- Ta4N3 [I4/mmm, no. 139], interstitial Nb diffusion, vacancy-ordered B1 superstructure: RPBE on r2SCAN geometries (remark: not checked against measurements) migration barrier (within the (001) plane) 1.88 eV, migration barrier (in all three dimensions) 2.47 eV, solution energy at the highest saddle (against bulk Nb) 10.37 eV
- NbAl3 [I4/mmm, no. 139], vacancy-mediated migration of vanadium, occupying the Al lattice site, associated with a missing Al atom: optB86b-vdW on r2SCAN geometries (remark: not checked against measurements; an upper bound; activation energies built on it missed their lab check) migration barrier (within the (001) plane) 1.19 eV, upper bound on the migration barrier (in all three dimensions) 1.44 eV, top of the highest hop in which the guest moves (above the lowest guest-vacancy pair) 0.94 eV
- cubic Y2O3 [Ia-3, no. 206], O-vacancy-assisted migration of O-site Cl, path: the lowest for long-range travel, charge +1: DFT (r2SCAN) (remark: a change of spin could lower the barrier; not checked against measurements) migration barrier 2.09 eV
- Ta [Im-3m], In migration by the vacancy mechanism, path: the lowest for long-range travel, on Ta's site, paired with a vacancy of Ta: DFT (PBEsol) migration barrier 0.95 eV
- NbC [Fm-3m, no. 225], interstitial Ta diffusion: PBEsol on r2SCAN geometries (remark: not checked against measurements; the ideal crystal is unstable in this method) migration barrier (in all three dimensions) 0.71 eV, solution energy at the highest saddle (against bulk Ta) 10.94 eV, energy of the true interstitial above the lowest form, where it takes a host atom's site 0.50 eV, migration barrier as a true interstitial, never resting on a host atom's site 0.21 eV
- AuAl2 [Fm-3m, no. 225], vacancy-mediated migration of K, occupying the Al lattice site, associated with a missing Al atom: RPBE on r2SCAN geometries (remark: not checked against measurements; activation energies built on it missed their lab check) migration barrier (in all three dimensions) 1.12 eV
- AlAs, interstitial Zn diffusion, path: the lowest for long-range travel, charge +2: hybrid DFT (HSE06) (remark: not checked against measurements) migration barrier 0.61 eV, migration volume (positive if pressure raises the barrier) 0.6 Å³, slope of the migration barrier with tensile biaxial strain in the (001) plane -3 meV/%, slope of the migration barrier with tensile strain under uniaxial stress along [110] (minimum over orientations) -7 meV/%, slope of the migration barrier with tensile strain under uniaxial stress along [110] (maximum over orientations) 4 meV/%
- diffusion of the pair of substitutional Zn and a vacancy on Si sites in bulk MnP-type NiSi: DFT (r2SCAN) (remark: not checked against measurements) migration barrier 1.37 eV
- WSi2 [I4/mmm, no. 139], vacancy-mediated migration of Ga, occupying the Si lattice site, associated with a missing Si atom: DFT (r2SCAN) (remark: not checked against measurements; activation energies built on it missed their lab check) migration barrier (within the (001) plane) 0.70 eV, upper bound on the migration barrier (in all three dimensions) 1.44 eV, top of the highest hop in which the guest moves (above the lowest guest-vacancy pair) 0.44 eV
- Mo3Al [Pm-3n], In migration by the vacancy mechanism, on Mo's site, paired with a vacancy of Mo: RPBE on r2SCAN geometries (remark: not checked against measurements; an upper bound; activation energies built on it missed their lab check) migration barrier (along [010]) 3.85 eV, upper bound on the migration barrier (in all three dimensions) 4.17 eV, top of the highest hop in which the guest moves (above the lowest guest-vacancy pair) 2.48 eV
- Ta2AlC [P63/mmc, no. 194], vacancy-mediated migration of Si, occupying the Al lattice site, associated with a missing Al atom: RPBE on r2SCAN geometries (remark: not checked against measurements; activation energies built on it missed their lab check) migration barrier (within the (001) plane) 0.70 eV, top of the highest hop in which the guest moves (above the lowest guest-vacancy pair) 0.48 eV
- Ta4N5 [I4/m], Ti migration by the interstitial mechanism: DFT (r2SCAN) (remark: not checked against measurements) migration barrier (along [001]) 5.18 eV, upper bound on the migration barrier (in all three dimensions) 5.21 eV, solution energy at the highest saddle (against bulk Ti) 4.06 eV